First-principles data

The (110) face of Hf1 Mo1 Zn1 Zr1 (space group P4mm, #99) (slab thickness = 4.8 Å) was studied in r2SCAN-L, where its work function Φ equals 4.1 eV. An isolated sheet of Ni1 S1 Se1 (space group R-3m, #166) (2-layer) was studied in DFT-LDA, where its work function Φ equals 5.2 eV. Within optB88-vdW, the (0001) face of Ir2 Rh1 Sc4 (space group R-3m, #166) (slab thickness = 7.3 Å) is found to have a work function Φ of 2.3 eV. The (100) face of Al1 O6 Ta2 (space group P42/mnm, #136) (slab thickness = 7.0 Å) was studied in GGA-PBEsol, where its work function Φ equals 4.2 eV. Within HSE06 hybrid DFT, the (10-10) surface of SrPt2CuSi2 (space group P-3m1) (10.8 Å film) is found to have a work function Φ of 4.5 eV. The (100) surface of WVO4 (space group Pmn21) (7.0 Å film) was studied in r2SCAN meta-GGA, where its work function Φ equals 4.2 eV. Within mBEEF, the (001) face of Pt8 Te1 (space group I4/mmm, #139) (slab thickness = 4.0 Å) is found to have a work function Φ of 5.5 eV. A film, in (0001) orientation, of Hf1 Nb2 Ta2 (~10 Å thick, indexed on the ordered crystal's axes, outermost Ta replaced by Mo) was studied in r2SCAN meta-GGA, where its work function Φ equals 4.2 eV. Within HSE12s, the (101) face of Ti1 W2 (space group I4/mmm, #139) (slab thickness = 11.9 Å) is found to have a work function Φ of 4.0 eV. The (001) surface of Ta6Nb5 (space group C2/m) (18.5 Å film) was studied in vdW-DF3-opt1, where its work function Φ equals 4.1 eV. Within HSE06 hybrid DFT, the (100) surface of SrRhPdP2 (space group I-4m2) (6.2 Å film) is found to have a work function Φ of 3.7 eV. The (010) surface of Sc2Co2Si (space group C2/c) (10.0 Å film) was studied in HSE12s, where its work function Φ equals 3.8 eV. A film, in (100) orientation, of Cu1 Fe1 Pd2 (~8 Å thick ({110} of the parent tetragonal lattice)) was studied in DFT-LDA, where its work function Φ equals 4.9 eV. The (001) face of C1 O2 Ti6 (space group Pnnm, #58) (slab thickness = 4.4 Å) was studied in HISS, where its work function Φ equals 3.3 eV. Within r2SCAN meta-GGA, the (101) face of C11b Ti2Pd (slab thickness = 5.9 Å) is found to have a work function Φ of 3.5 eV. A film, in (11-20) orientation, of As1 Au1 Ca1 (~11 Å thick, indexed on the ordered crystal's axes, outermost As replaced by Bi) was studied in r2SCAN meta-GGA (remark: doubtful), where its work function Φ equals 3.6 eV. The (10-11) surface of Ta3In2Se6 (space group R32) (15.1 Å film) was studied in vdW-DF3-opt1, where its work function Φ equals 4.3 eV. A film, in (100) orientation, of Ga2 Rh2 Y1 (~8 Å thick, indexed on the ordered crystal's axes, outermost Ga replaced by Ge) was studied in HSE06 hybrid DFT, where its work function Φ equals 4.1 eV. Within DFT-LDA, the (001) surface of ZrBi (space group P4/nmm) (6.3 Å film) is found to have a work function Φ of 4.7 eV. A film, in (100) orientation, of Al3 Ge2 Sc2 (~10 Å thick, indexed on the ordered crystal's axes, outermost Al replaced by Ga) was studied in mBEEF, where its work function Φ equals 4.2 eV. Within r2SCAN meta-GGA, the (10-10) surface of Ti6PtTe2 (space group P-62m) (6.2 Å film) is found to have a work function Φ of 3.7 eV. Within r2SCAN+rVV10, the (100) face of Ca1 Ga1 Zn3 (space group I4mm, #107) (slab thickness = 8.3 Å) is found to have a work function Φ of 3.5 eV. A film, in (110) orientation, of Al1 Si1 Y1 (slab thickness of about 7 Å, surface indexed in the ordered cell) was studied in GGA-PBEsol, where its work function Φ equals 4.0 eV. The (110) face of Ir1 Mg2 Nb1 (space group F-43m, #216) (slab thickness = 9.0 Å) was studied in HSE06 hybrid DFT, where its work function Φ equals 4.1 eV.